DFT results

Formula & Space group & System & Functional & Heat of formation [eV per atom] & experiment \\
\hline
Al2WO5 & P21/c & - & r²SCAN & -2.80 & - \\
Cr2GeO5 & #63 & - & r2SCAN+U & -2.11 & - \\
Pt2CuBe & #225 & - & PBEsol & -0.40 & - \\
CsKCoH3 & #156 & - & r²SCAN & -0.15 & - \\
CaSeO3 & R3c & - & r²SCAN & -1.96 & - \\
AlBN2 & #14 & - & r²SCAN & -1.34 & - \\
AlF3 & P6322 & - & r²SCAN & -3.82 & AlF3 (R-3c): formation enthalpy = -1504 kJ/mol, or -3.897 eV/atom (298 K) \\
FeAl2Si & P21/c & no spin & r²SCAN & -0.17 & - \\
TiRuS3 & Pna21 & - & r2SCAN+rVV10 & -1.07 & - \\
MgTiNb2 & #11 & - & r²SCAN & 0.03 & - \\
Fr2LiInCl6 & #225 & - & HSEsol & -1.79 & - \\
Hf2ZrNi9 & #164 & - & PBEsol & -0.49 & - \\
Lu2NiO5 & #12 & - & r2SCAN+U & -2.72 & - \\
Zr2Se5 & #11 & - & r2SCAN+rVV10 & -1.36 & - \\
Sr2CrRuO6 & #225 & - & r²SCAN & -2.44 & - \\
Bi2VTe5 & Pm & - & r2SCAN+rVV10 & -0.32 & - \\